Simulation summary

Formula, Symmetry, System, Theory, Remark, Result
delta-TiN, -, "vacancy-mediated vanadium diffusion on the Ti sublattice, path: the lowest for long-range travel", DFT (PBEsol), a rival form or path lies close; not checked against measurements, "migration volume ΔVm = ∂Em/∂P 6.4 Å³; rate of change of the diffusion barrier with equibiaxial tensile strain in the (001) plane, lowest value over orientations -301 meV/%; strain derivative of the migration barrier for biaxial strain in the (001) plane (tensile positive), maximum over orientations -139 meV/%; minimum strain derivative of the migration barrier over orientations, uniaxial stress along [100] (tensile strain positive) -125 meV/%; max. dE_m/dε over orientations (uniaxial stress ∥ [100], tensile ε > 0) 10 meV/%"
MgO, "Fm3̄m, #225", "v_O-mediated C_O diffusion, path: the lowest for long-range travel, charge -2", HSE06 hybrid DFT, a rival form or path lies close; not checked against measurements, "migration volume ΔVm = ∂Em/∂P 8.3 Å³; rate of change of the diffusion barrier with equibiaxial tensile strain in the (001) plane, lowest value over orientations -203 meV/%; strain derivative of the migration barrier for biaxial strain in the (001) plane (tensile positive), maximum over orientations -76 meV/%; minimum strain derivative of the migration barrier over orientations, uniaxial stress along [110] (tensile strain positive) -219 meV/%; max. dE_m/dε over orientations (uniaxial stress ∥ [110], tensile ε > 0) 25 meV/%"
rock-salt TaC, Fm-3m, "Zr migration by the vacancy mechanism, path: the lowest for long-range travel, on Ta's site, paired with a vacancy of Ta", r2SCAN meta-GGA, a rival form or path lies close; not checked against measurements, "migration volume ΔVm = ∂Em/∂P 8.2 Å³; rate of change of the diffusion barrier with equibiaxial tensile strain in the (001) plane, lowest value over orientations -471 meV/%; strain derivative of the migration barrier for biaxial strain in the (001) plane (tensile positive), maximum over orientations -190 meV/%; minimum strain derivative of the migration barrier over orientations, uniaxial stress along [100] (tensile strain positive) -200 meV/%; max. dE_m/dε over orientations (uniaxial stress ∥ [100], tensile ε > 0) 39 meV/%"
wurtzite BeO, P63mc, "Ni migration by the vacancy mechanism, path: the lowest for long-range travel within one plane, on Be's site, paired with a vacancy of Be, charge -2", HSE06 hybrid DFT, a rival form or path lies close; not checked against measurements, migration volume ΔVm = ∂Em/∂P 1.5 Å³
cubic BN, -, "migration of the Ni interstitial, path: the lowest for long-range travel, charge +2", DFT (PBEsol), a rival form or path lies close; not checked against measurements, "migration volume ΔVm = ∂Em/∂P 1.8 Å³; rate of change of the diffusion barrier with equibiaxial tensile strain in the (001) plane, lowest value over orientations -101 meV/%; strain derivative of the migration barrier for biaxial strain in the (001) plane (tensile positive), maximum over orientations -52 meV/%; minimum strain derivative of the migration barrier over orientations, uniaxial stress along [110] (tensile strain positive) -208 meV/%; max. dE_m/dε over orientations (uniaxial stress ∥ [110], tensile ε > 0) 136 meV/%"
α-Al₂O₃, "R3̄c, #167", "migration of the C interstitial, path: the lowest for long-range travel, charge +4", r2SCAN meta-GGA, depends on the cell's size; a rival form or path lies close; not checked against measurements, "migration volume ΔVm = ∂Em/∂P 4.0 Å³; dE_m/dε for in-plane biaxial strain, (001) plane (ε > 0 in tension) -302 meV/%; minimum strain derivative of the migration barrier over orientations, uniaxial stress along [100] (tensile strain positive) -195 meV/%; max. dE_m/dε over orientations (uniaxial stress ∥ [100], tensile ε > 0) 5 meV/%"
zinc-blende InP, "F4̄3m, #216", "migration of the N interstitial, path: the lowest for long-range travel, charge +1", r2SCAN meta-GGA, a change of spin could lower the barrier; a rival form or path lies close; this method missed its lab check, "migration volume ΔVm = ∂Em/∂P -2.4 Å³; rate of change of the diffusion barrier with equibiaxial tensile strain in the (001) plane, lowest value over orientations -46 meV/%; strain derivative of the migration barrier for biaxial strain in the (001) plane (tensile positive), maximum over orientations 121 meV/%; minimum strain derivative of the migration barrier over orientations, uniaxial stress along [110] (tensile strain positive) -23 meV/%; max. dE_m/dε over orientations (uniaxial stress ∥ [110], tensile ε > 0) 73 meV/%"
CaF2, Fm-3m, "Sn migration by the vacancy mechanism, path: the lowest for long-range travel, on Ca's site, paired with a vacancy of Ca, charge 0", HSE06 hybrid DFT, a rival form or path lies close; not checked against measurements, "migration volume ΔVm = ∂Em/∂P 18.7 Å³; rate of change of the diffusion barrier with equibiaxial tensile strain in the (001) plane, lowest value over orientations -191 meV/%; strain derivative of the migration barrier for biaxial strain in the (001) plane (tensile positive), maximum over orientations -68 meV/%; minimum strain derivative of the migration barrier over orientations, uniaxial stress along [110] (tensile strain positive) -99 meV/%; max. dE_m/dε over orientations (uniaxial stress ∥ [110], tensile ε > 0) 63 meV/%"
tetragonal rutile SnO₂, -, "migration of the Ru interstitial, path: the lowest for long-range travel, charge +2", r2SCAN meta-GGA, a change of spin could lower the barrier; a rival form or path lies close; not checked against measurements, migration volume ΔVm = ∂Em/∂P 3.6 Å³
zinc-blende GaAs, F-43m, "He migration by the interstitial mechanism, path: the lowest for long-range travel, charge 0", DFT (PBEsol), the same calculation in r2SCAN missed its lab check, "migration volume ΔVm = ∂Em/∂P 2.8 Å³; dE_m/dε for in-plane biaxial strain, (001) plane (ε > 0 in tension) -13 meV/%; minimum strain derivative of the migration barrier over orientations, uniaxial stress along [110] (tensile strain positive) -22 meV/%; max. dE_m/dε over orientations (uniaxial stress ∥ [110], tensile ε > 0) 9 meV/%"
cubic Sc₂O₃, -, "v_Sc-mediated Ca_Sc diffusion, path: the lowest for long-range travel, charge -4", DFT (PBEsol), the pair may not be bound; a rival form or path lies close; not checked against measurements, "migration volume ΔVm = ∂Em/∂P 0.8 Å³; rate of change of the diffusion barrier with equibiaxial tensile strain in the (001) plane, lowest value over orientations -79 meV/%; strain derivative of the migration barrier for biaxial strain in the (001) plane (tensile positive), maximum over orientations 48 meV/%; minimum strain derivative of the migration barrier over orientations, uniaxial stress along [110] (tensile strain positive) -58 meV/%; max. dE_m/dε over orientations (uniaxial stress ∥ [110], tensile ε > 0) 94 meV/%"
Ni, "Fm3̄m, #225", "migration of the C interstitial, path: the lowest for long-range travel", DFT (PBEsol), the same calculation in RPBE missed its lab check, "migration volume ΔVm = ∂Em/∂P 2.6 Å³; rate of change of the diffusion barrier with equibiaxial tensile strain in the (111) plane, lowest value over orientations -63 meV/%; strain derivative of the migration barrier for biaxial strain in the (111) plane (tensile positive), maximum over orientations -48 meV/%; strain sensitivity of the diffusion (migration) barrier, ∂Em/∂ε, uniaxial stress along [100], tension positive -10 meV/%"